{"compound": "Al-Ga compound AlGa", "space_group": "P-6m2", "method": "DFT-PBEsol", "compression modulus [GPa]": 69}
{"compound": "AuInSb", "space_group": "R-3m", "method": "DFT-PBEsol", "compression modulus [GPa]": 79}